CH$_3$C* on Al/Cu-terminated θ-CuAl$_2$(101), 1.41 nm² cell | rev-vdW-DF2 (remark: not checked against measurements) | E$_f$ per adsorbate at 0.7 nm⁻² (average, referenced to CH$_4$(g) and H$_2$(g)): 2.45 eV